First-principles data

We ran HSE on Ti2SiGe3 (No. 5) and found that its calculated band gap is 0.0 eV.
We ran DD-r2SCANH on Be2Cd2Se3S (Cm) and found that its calculated band gap is 2.9 eV.